Computed values

Task: estimate the r2SCAN+U result for V<sub>2</sub>PdO<sub>6</sub> in P-1.
Answer: Debye sound velocity 3.17 km/s, highest acoustic velocity v<sub>max</sub> over all propagation directions 7.31 km/s, minimum sound velocity over all directions 1.80 km/s, longitudinal acoustic impedance of the polycrystalline aggregate 25.9 MRayl and minimum lattice thermal conductivity at room temperature (Cahill model) 1.09 W/(m K)

Q: What does r2SCAN give for AuGd<sub>3</sub>O<sub>6</sub> in P-1?
A: The B<sub>0</sub> is 145 GPa.

Q: What does Boltzmann equation in PET-MAD, on a structure that the potential relaxed and DFT didn't give for Cd2Ge2AsP3 in C2 (temperature: 300)?
A: The mean LTC at room temperature (phonon Boltzmann equation, machine-learned force field) is 9.86 W/(m K), the highest principal lattice thermal conductivity at room temperature from the Peierls–Boltzmann equation with a machine-learned force field is 10.36 W/(m K), the lowest principal lattice thermal conductivity (LTC) at room temperature from a phonon BTE calculation with a machine learning potential (MLP) is 9.48 W/(m K), the anisotropy factor κ<sub>lat</sub>(max)/κ<sub>lat</sub>(min) at room temperature from the BTE with MLIP force constants is 1.09, the mean lattice contribution to the thermal conductivity at room temperature with all elements monoisotopic (Boltzmann equation, machine-learnt potential) is 10.10 W/(m K) and the average fractional linewidth Γ/ω at room temperature from the phonon BTE with an ML potential is 0.93 %.

Q: What does r2SCAN give for the (210) surface of CaNiIn3 in Pnma (no spin)?
A: The work function is 3.88 eV.

Q: What does r2SCAN give for FeCrAs<sub>2</sub> in Pnnm?
A: The volume per atom is 16.1 Å³ per atom.

Q: What does r2SCAN give for Sc<sub>6</sub>N<sub>5</sub> in C2/m?
A: The line resistivity at 8 nm linewidth and 300 K (square cross-section, r2SCAN with any spin-orbit coupling correction) is 43.4 μΩ·cm, the electron transport relaxation time τ<sub>tr</sub> at room temperature (Drude model, r2SCAN, incl. any SOC correction) is 28.4 fs, the ρ<sub>ph</sub>(77 K) from Ziman's formula (r2SCAN, with any SOC correction) is 0.54 μΩ·cm, the plasma frequency (r2SCAN, with any SOC correction) is 3.03 eV, the relative increase in electron-phonon resistivity with temperature at room temperature in r²SCAN (spin-orbit correction included, if any) is 0.521 % per K and the resistivity anisotropy ρ<sub>max</sub>/ρ<sub>min</sub> (r2SCAN, with any spin-orbit correction) is 1.28.

Task: estimate the r2SCAN result for an InSbTe<sub>2</sub>(01-15) slab in R3m.
Answer: E<sub>surf</sub> 0.18 J/m^2

Task: estimate the r2SCAN result for a CsCl-type CsBr(221) slab in Pm-3m.
Answer: E<sub>surf</sub> 0.19 J/m^2

Task: estimate the r2SCAN+U result for Ni2P2O7 in C2/m.
Answer: lowest optical phonon frequency ω<sub>opt</sub>(Γ) 93 cm^-1

Task: estimate the r2SCAN+U result for ZnFeF4 in P2/c.
Answer: E<sub>f</sub> -2.56 eV atom⁻¹

Q: What does derived from Berry phases for the Born charges (r2SCAN+U) give for ordered W<sub>0.5</sub>Mo<sub>0.5</sub>O<sub>2</sub> in Cmmm?
A: The largest principal value of Z*(W) is 8.95 e.

Task: estimate the r2SCAN result for SnMn<sub>3</sub>C in Pm-3m.
Answer: B<sub>0</sub> 95 GPa

Q: What does r2SCAN give for an InPd<sub>2</sub>Y<sub>4</sub>Ge<sub>4</sub>(201) slab in C2/m?
A: The E<sub>surf</sub> is 1.26 J/m^2.

Task: estimate the r2SCAN result for CaLa4Si3O13 in P63.
Answer: volume per atom 13.7 Å³ per atom

Task: estimate the HSE06 result for ilmenite-type MgSnO3 in R-3.
Answer: theoretical electronic band gap 4.51 eV
In the lab, MgSnO3 (phase not stated) shows an optical gap of 3.38 eV (film, direct allowed, spray-deposited from 1:1 Mg:Sn solution, annealed at 500 C, Tauc plot).

Task: estimate the PBEsol result for Ga<sub>5</sub>Ni<sub>2</sub>Y in Immm.
Answer: volumetric mass density 7.32 g/cm3, signed distance to the hull of all other phases (positive above) 43 meV atom⁻¹ and density of states at the Fermi energy 0.30 per eV per atom

Q: What does r2SCAN+rVV10 give for a TiTe<sub>3</sub>(001) slab in P2<sub>1</sub>/m?
A: The work function is 4.83 eV.

Task: estimate the r2SCAN+rVV10 result for TaCrO<sub>4</sub> in I4<sub>1</sub>md.
Answer: volumetric mass density 7.62 g/cm3, signed distance to the hull of all other phases (positive above) -18 meV atom⁻¹ and cohesive energy 6.80 eV atom⁻¹

Q: What does r2SCAN+rVV10 give for V<sub>4</sub>Ga<sub>2</sub>O<sub>9</sub> in P-3c1?
A: The volumetric mass density is 5.47 g/cm3, the signed distance to the hull of all other phases (positive above) is 36 meV atom⁻¹ and the cohesive energy is 5.91 eV atom⁻¹.

Q: What does TASK give for Al<sub>2</sub>MgSiN<sub>4</sub> in Pmn2<sub>1</sub>?
A: The theoretical min. direct gap minus E<sub>g</sub> (TASK mGGA) is 0.16 eV.

Task: estimate the r2SCAN+rVV10 result for a zinc-blende BiIn(110) slab.
Answer: E<sub>surf</sub> 0.43 J/m^2

Task: estimate the r2SCANh result for spinel In<sub>2</sub>ZnO<sub>4</sub> in Fd-3m (remark: without LO-TO splitting).
Answer: ω<sub>max</sub>(Γ) 612 cm^-1

Task: estimate the HSE06 result for Bi<sub>2</sub>GeS<sub>4</sub> in R-3m.
Answer: theoretical electronic band gap 1.14 eV

Q: What does r2SCAN give for a Fe<sub>4</sub>VTi<sub>5</sub>(110) slab in P4/mmm?
A: The E<sub>surf</sub> is 2.35 J/m^2.